Computed values

DFT-r2SCAN predicts that MnBaTeO6(11-24) surface (P-31c, #163) has a specific surface energy of 0.93 J/m2. DFT-r2SCAN predicts that TiHf2N (P6_3/mmc, #194) has a V/N of 16.2 Å³/atom. r2SCAN+U with independent particles and r2SCAN+U's gap, where absorption reaches 1 per μm predicts that Na4CuO3 (Cc) (remark: by direct transitions alone, 0.07 eV above the indirect gap) has an E(α = 1 μm⁻¹) of 1.59 eV. In the lab, LaRhO3 (perovskite, Pnma) shows a density of 7.866 g/cm³ (from unit-cell volume). DFT-r2SCAN predicts that orthorhombic lanthanum rhodium oxide (non-spin-polarized) has a density ρ of 7.68 g/cc and an atomization energy per atom of 5.97 eV/atom. r2SCAN+rVV10, from the optical spectrum gives In2Y2Se5 (P-3m1, #164) a Drude plasma frequency of 1.79 eV. r2SCAN+U gives GaCuNa2O4 (P2/m, #10) a shear modulus G of 84 GPa and an elastic modulus of 208 GPa. r2SCAN, with independent particles predicts that Hf5N2 (C2/c, #15) has a thin-film extinction coefficient (k) at λ = 365 nm of 2.14 and a film refractive index at 365 nm of 2.39. DD-r2SCANH with spin-orbit coupling predicts that ZrLa2O5 (Pnma, #62) has a calculated E_gap of 4.74 eV. r2SCANh, of the electrons alone, at long wavelengths predicts that Ruddlesden–Popper Sn2Sr3O7 (Cmc2_1, #36) has a birefringence of 0.011 and a refr. index of 1.897. DFT-r2SCAN predicts that InZn3CuS5 (C222_1, #20) has a heat of formation of -0.84 eV/atom. DFT-PBEsol gives La2BaO2 (I4/mmm, #139) a density ρ of 4.57 g/cc, a formation energy ΔE_cp relative to the most competing phases of 124 meV/atom and a density of states at the Fermi level of 0.95 per eV per atom. Measurements on CaSiO3 (P-1) find a density of 2.915 g/cm³ (wollastonite, triclinic). DFT-r2SCAN gives wollastonite (CaSiO3) (P-1) a density ρ of 2.91 g/cc, a formation energy ΔE_cp relative to the most competing phases of -28 meV/atom and an atomization energy per atom of 6.33 eV/atom. DFT-r2SCAN predicts that B2 CdDy(110) surface has a work function of 3.70 eV. r2SCAN, quasi-harmonic to first order predicts that Nb2GaC MAX phase (P63/mmc) has a mean linear thermal expansion coefficient at 300 K from r2SCAN of 6.9 ppm/°C, an average linear thermal expansion coefficient from 300 to 1000 K calculated with r2SCAN of 7.73 ppm/°C, an average Grüneisen parameter at 300 K (r2SCAN) of 1.58 and an α_V B_T (300 K, r²SCAN) of 3.80 MPa/K. DFT-r2SCAN predicts that zinc-blende magnesium sulphide (carriers: holes, per-atom: 0.1) (remark: the doped crystal may be unstable) has a superconducting T_c at 0.1 holes/atom (r2SCAN) of 1.9 K, a r2SCAN superconducting transition temperature from anisotropic theory with 0.1 holes per atom of 2.0 K, a r2SCAN electron-phonon coupling constant λ at a doping of 0.1 holes per atom of 0.66 and an ω_log (r2SCAN, 0.1 holes/atom) of 6.8 meV. DFT-PBEsol predicts that In2GeTe (I-42d) has a net spin moment of 0.00 μB/atom.